the reaction Ru(C2H5)Cp(CO)2(g) + 2/5 chd(g) → Ru(s) + 14/15 C6H6(g) + 19/10 C2H4(g) + 2 CO(g), chd: 1,3-cyclohexadiene by ωB97M-V with measured sublimation enthalpies (remark: this method missed its lab check) → enthalpy of reaction at 298 K 0.90 eV
RhH(CO)4(g) + 9/2 O3(g) → Rh(s) + 4 CO2(g) + 9/2 O2(g) + 1/2 H2O(g) by ωB97M(2) with measured sublimation enthalpies (remark: the same calculation in ωB97M-V missed its lab check) → enthalpy of reaction at 298 K -19.83 eV